Simulation summary

Task: estimate the r²SCAN on HSE06 geometries result for the vacancy-vacancy pair (Vac$_{\mathrm{O}}$–Vac$_{\mathrm{O}}$) in wurtzite ZnO (charge +1, spin 1/2, about C1 symmetry, nucleus: O with 4 Zn at 1.93 to 2.01 Å, 3.22 Å from the atom with the most spin) (remark: this charge is never the stable one; in a test radical the isotropic part was over 25% off the all-electron value).
Answer: ¹⁷O isotropic hyperfine coupling constant -19.7 MHz and electron–nuclear dipolar coupling constant T for ¹⁷O (A∥ = A$_{iso}$ + 2T) -4.48 MHz

Task: estimate the r²SCAN+rVV10 result for one CO2 molecule in Si$_{30}$C$_{10}$O$_{55}$H$_{30}$ model of organosilicate glass (SiCOH) with a methyl-to-silicon ratio of 1:3 (at the bottleneck of one simulation cell, in a ring of 11 Si and 11 O, centered 1.64 Å from the nearest atom of the unperturbed glass, shortest contact O–H 2.38 Å) (remark: not checked against measurements; the glass is a bond-switching model).
Answer: bottleneck energy of the easiest permeation path through the glass, relative to the permeant in vacuum 0.22 eV, bottleneck energy of the easiest diffusion path through the glass, relative to the most stable site 0.65 eV and change in the permeation barrier due to zero-point motion 0.03 eV

Q: What does PBEsol ΔSCF on r²SCAN+rVV10 geometries give for a C atom (in C5O5W; bonded to O and W, and to 3 Co of the surface) of reacted W(CO)6 (split into C5O5W (on Co) and CO (on Co)) on uncovered (0001) face of cobalt (adsorbate coverage of 1.19 per nm²) (remark: its lab check passed, but had no case like this; other products may be lower)?
A: The C 1s BE (vs. E$_{F}$, one-point calibration to experiment) is 285.42 eV.

Q: What does rev-vdW-DF2 give for a bilayer of α-In2Se3 (fourfold side down) on α-In2Se3 (fourfold side up) sliding from AcBbA BcCaB to AcBbA CaAbC stacking (under a vertical pressure of 0.5 GPa, sites lettered from the bottom, anions in capitals) (remark: not checked against measurements; a layer's own planes slip at some shifts, so it may keep its form only by symmetry; sensitive to the choice of valence shells)?
A: The shear-type domain boundary energy (Frenkel-Kontorova) is 0.707 eV/nm, the tensile DW energy (FK model) is 1.277 eV/nm and the Frenkel–Kontorova width of a tensile-type domain wall is 5.51 nm.

Q: What does rev-vdW-DF2//PBE0-D3(BJ) give for the gas-phase reaction SiH2(CH3)2 → C2H6 + SiH2 (remark: not checked against measurements)?
A: The ΔH$_{rxn}$ at 298 K is 263.2 kJ/mol.

Task: estimate the HSE06 result for free-standing 2H-WSe$_{2}$ ML with Ta at one W site and an H atom adsorbed beside it (remark: the same atoms are lower as another defect; not checked against measurements).
Answer: formation energy when neutral (from bcc Ta, H2 gas and bcc W) -0.18 eV

Q: What does r²SCAN+rVV10 give for one Mo atom on free-standing monolayer 1H-MoS$_{2}$ with one S vacancy in the top face, under 4% biaxial tensile strain (remark: this method missed its lab check)?
A: The adsorption energy at the most stable site, relative to the isolated atom (positive = bound) is 4.25 eV, the energy relative to bulk Mo at its deepest site is 1.74 eV and the relative energy of the deepest site (zero: adatom on pristine sheet) is -2.57 eV.

Q: What does HSE06 give for the vacancy-H pair (Vac$_{\mathrm{N}}$–H$_{\mathrm{i}}$) in β-Si$_{3}$N$_{4}$ in P6$_{3}$/m (charge +1, spin 1/2, on the N site with 3 Si at a mean 1.73 Å, about Cs symmetry, nucleus: N with 3 Si at 1.71 to 1.75 Å, 1.71 Å from the atom with the most spin, mean of 2 alike) (remark: this charge is never the stable one)?
A: The smallest-magnitude principal value of the ¹⁴N hyperfine tensor is 9.31 MHz, the intermediate-magnitude principal value of the ¹⁴N hyperfine tensor is 9.44 MHz, the A(¹⁴N) principal value (largest in magnitude) is 15.6 MHz and the core spin-polarisation contribution to the ¹⁴N Fermi contact term is -1.74 MHz.

Task: estimate the scalar-relativistic LDA result for an isolated pair of neutral K and Fe atoms (lowest electronic state found, classical scattering by the repulsive part of the potential, by centre-of-mass energy) (remark: not checked against measurements).
Answer: transport cross-section σ$_{tr}$ at E = 100 eV 3.00 Å², transport cross-section σ$_{tr}$ at E = 300 eV 1.79 Å², transport cross-section σ$_{tr}$ at E = 1000 eV 0.961 Å² and transport cross-section σ$_{tr}$ at E = 3000 eV 0.459 Å²

Task: estimate the ωB97M-V/SMD//B3LYP-D4 result for the fourth transition state in the aqueous cleavage of the Si-N bond of Si(NH2)2F-NHSiH3 (a cluster model of silicon nitride) by HF with H3PO4 (3 further explicit waters, etchant at 1 mol/L, its parts already together, associative path; at this point: 2 H transfers).
Answer: WBI of the Si–N bond to the leaving group 0.64, central Si atomic charge (IAO) 1.85 e and intrinsic atomic orbital (IAO) charge of the departing nitrogen -1.20 e

Q: What does transition-state theory on r²SCAN+rVV10 (no better than guessing on published processes) give for the initial uptake of B2H6 with no inhibitor on bare Si(100), with buckled dimers (p(2×2)) versus amorphous Al2O3 with 7.2 OH per nm² (precursor at 10 Pa) (remark: this method missed its lab check on sticking probabilities; first steps on ideal surfaces, not a film's selectivity; one patch of a glass that a learned potential made; the limits are for a further step that takes 1 s or no time; the slab has a lower form; this approach missed its lab check on selectivity; uptake on Al2O3 may be too high; uptake on bare Si may be too low)?
A: The lower bound for the base-10 logarithm of the ratio of uptake rates on clean, unterminated Si versus Al$_{2}$O$_{3}$ at 400 °C is 1.3, the lower bound for the base-10 logarithm of the ratio of uptake rates on clean, unterminated Si versus Al$_{2}$O$_{3}$ at 500 °C is -0.4, the lower bound for the base-10 logarithm of the ratio of uptake rates on clean, unterminated Si versus Al$_{2}$O$_{3}$ at 600 °C is -1.8, the log₁₀ of the bare Si to Al$_{2}$O$_{3}$ uptake-rate ratio at 400 °C (upper limit) is 3.5, the log₁₀ of the bare Si to Al$_{2}$O$_{3}$ uptake-rate ratio at 500 °C (upper limit) is 3.6 and the log₁₀ of the bare Si to Al$_{2}$O$_{3}$ uptake-rate ratio at 600 °C (upper limit) is 3.1.

Q: What does r²SCAN+rVV10 with HSE06 band edges give for an interstitial Ag atom in 2H-WS$_{2}$ (under the most favourable growth conditions for the dopant, Δμ_Ag = 0 eV relative to the elemental phase) (remark: a lower state may be missing; not checked against measurements)?
A: The formation energy (charge +1, Fermi level at VBM) is 1.34 eV, the formation energy (charge 0, Fermi level at VBM) is 2.82 eV and the formation energy ΔE$_{f}$ with the Fermi level at the center of the bandgap is 2.13 eV.

Task: estimate the LC-ωPBE-D3(BJ)/SMD//B3LYP-D4 result for the aqueous cleavage of the Si-O bond of Si(OH)2F-OSi(OH)3 (a cluster model of SiO2) by OH⁻ (2 further explicit waters, etchant at 1 mol/L, associative path) (remark: this method missed its lab check).
Answer: G(reactant complex) − G(separated reactants) at 25 °C -40.6 kJ/mol, activation free energy ΔG‡ from the isolated reactants to TS1 at 25 °C (H transfer with formation of the Si-O bond) -7.7 kJ/mol, relative Gibbs energy of the intermediate adduct (25 °C, separated reactants taken as zero) -48.0 kJ/mol, G(TS2) − G(separated reactants) for the Si–O bond-breaking step at 25 °C -3.9 kJ/mol and ΔG of the product complex vs. separated reactants (25 °C) -27.7 kJ/mol

Q: What does r²SCAN+rVV10 give for one H2 molecule in densified amorphous SiO2 (at one cell's bottleneck, in a ring of 10 Si and 10 O atoms, centred 2.13 Å from the nearest atom of the undisturbed glass, closest contact H to O 2.19 Å, at the transition state) (remark: the glass is a bond-switching model)?
A: The atoms-in-molecules (AIM) net molecular charge is 0.00 e, the internuclear distance of the molecule's bond is 0.738 Å, the max. glass-atom displacement is 0.25 Å and the glass strain energy is 0.15 eV.

Task: estimate the CCSD(T)//ωB97X-D3(BJ) result for gaseous SnF(NH2)2 (name: diamidofluorotin) (remark: not checked against measurements).
Answer: VIE 8.26 eV, adiabatic ionization potential 7.55 eV, vertical electron affinity EA_v 1.97 eV, electron affinity (adiabatic) 2.64 eV and vertical electron detachment energy of the anion 3.28 eV

Q: What does PBEsol give for polar o-HfO$_{2}$ with 3.12% of the cations replaced by Ba and 1.56% of the O sites left vacant as compensation ((111) film, 0% biaxial strain, Hf$_{31}$BaO$_{63}$ SQS cell, homogeneous polarization switching with polar and spacer layers interchanged) (remark: the same calculation in r2SCAN+rVV10 missed its lab check; another path to the same state is lower; real films switch at far lower fields)?
A: The homogeneous-switching coercive field from the path's steepest slope, forward is 14.3 MV/cm and the intrinsic coercive field from max. dE/dP along the path, backward switching is 10.8 MV/cm.